Within r2SCAN+rVV10//rev-vdW-DF2, the reaction Mo(PhEt)2* → Mo(PhEt)* + PhEt* on Mo(110) precovered with 9.1 CO per nm² (1.75 nm² cell, PhEt: ethylbenzene) (remark: the same calculation in rev-vdW-DF2 missed its lab check on clean surfaces' barriers; the path may rise further; any barrier to entering the layer is left out; only an estimate, as no saddle converged) is found to have an energy of the transition state relative to the gas-phase reactant of -1.41 eV. Within r2SCAN ΔSCF on HSE06 geometries, an As atom (bonded to 1 F at 1.89 Å, 1 Ga at 2.41 Å and 1 In at 2.65 Å; bonded to the added F; 0.7 Å into the In0.5Ga0.5As from the interface) at an As dangling bond (backed by two Ga and one In) with added F (charge 0; 0.9 Å into the In0.5Ga0.5As from the interface) in a stack of Al2O3 on (110) In0.5Ga0.5As (remark: atoms' shifts narrowly missed their lab check; one small model of the interface; the alloy is an ordered stand-in) is found to have a core-level As 3d binding-energy shift (relative to the same atom without the defect) of 0.53 eV. A surface N atom (bonded to H and Si, and to Si of the adsorbate; donating an H bond to N; 0.1 Å below the adsorbate-free surface's top heavy atom) beside the adsorbed product of the step N-H* + SiH2Cl2 → N-SiH2Cl* + HCl on Si(100)-(2×1) slab with one NH2 at the same end of every dimer in a row and one H at the opposite end (adsorption density 0.85 nm⁻²) was studied in HSE06 ΔSCF on r2SCAN+rVV10 geometries (remark: its lab check passed, but had no case like this; the product may have lower forms), where its core-level N 1s binding energy (from the vacuum level of the adsorbate-free surface, calibrated to one measured line) equals 402.07 eV. An O atom (neighbours Ga at 1.82 Å (which has 4 O), Ga at 1.85 Å (5 O), Zn at 1.94 Å (4 O)) in In-Ga-Zn oxide (amorphous, 2:3:1 metal atomic ratio) (no defects, quench #3, broadening = 1 eV, energy calibrated to expt. ZnO peak) was studied in r2SCAN with half a core hole (remark: not checked against measurements; a learned potential made the glass), where its peak cross-section of the O K-edge absorption (1st of 4 peaks) equals 1.20 Mb, its peak cross-section of the O K-edge absorption (2nd of 4 peaks) equals 1.30 Mb, its peak cross-section of the O K-edge absorption (3rd of 4 peaks) equals 0.42 Mb and its peak cross-section of the O K-edge absorption (4th of 4 peaks) equals 0.45 Mb. layered hexagonal (held flat) AlN with Be on 25% of the cation sites and Ge on 25% of the cation sites (stress-free, one quasi-random Al24Be12Ge12N48 cell) was studied in LDA (remark: not checked against measurements), where its lattice constant a equals 3.162 Å and its lattice constant c equals 4.340 Å. The reaction In (second layer) + Si (top layer) → In (top layer) + Si (second layer) (direct exchange between the top two layers; the two bonded atoms swap places directly, with no adatom or vacancy to help) on clean Si(001)-2×1, strained by +3.0% in its plane (2.51 nm² cell) was studied in transition-state theory on HSE06-D3(BJ)//r2SCAN+rVV10 (remark: not checked against measurements; a bare dimer is flat rather than buckled in some state; its electronic state is in doubt; on this stretched face a flat dimer may be lower; this method's largest rise lies between other states), where its log10 of the rate constant of crossing the barrier in s⁻¹ (400 °C) equals 4.4, its log10 of the rate constant of crossing the barrier in s⁻¹ (600 °C) equals 6.5, its log10 of the rate constant of crossing the barrier in s⁻¹ (800 °C) equals 7.8 and its log10 of the rate constant of crossing the barrier in s⁻¹ (1000 °C) equals 8.7. an O vacancy near the SiO2/strained-Si0.75Ge0.25(001) interface, strain set by Si (distance to interface 1 = 0.4 Å, in a-SiO2, Si coordination number 2) was studied in HSE06 (remark: one site in one model; shallow levels aren't counted), where its stable charge across the gap of Si0.75Ge0.25 equals 0.00 e. Within HSE06, the Al-vacancy pair (AlSi–VO) in zircon (ZrSiO4) (charge 0, spin 1/2, about Cs symmetry, nucleus: Zr with 8 O at 2.12 to 2.28 Å, 3.63 Å from the atom with the most spin) (remark: the isotropic part is numerically unsure by about 3 MHz; the isotropic part lacks core polarization) is found to have an isotropic ⁹¹Zr hyperfine coupling a of -14.3 MHz.